Formula	System	Theory	Remark	Substitutional energy [eV]
Sn$_{3}$NbS$_{8}$	Ta$_{\mathrm{Nb}}$ center in a sheet, 1 in every 4 substituted	rev-vdW-DF2	doubtful: it includes the strain energy of another functional's geometry	-0.4
B2 FeSi	In$_{\mathrm{Si}}$ center, 1 in every 16 substituted	AM05	doubtful: it includes the strain energy of another functional's geometry	3.0